According to r2SCAN+rVV10, PbAgK₂Br₆ [#14] has a volume of 32 Å³/atom.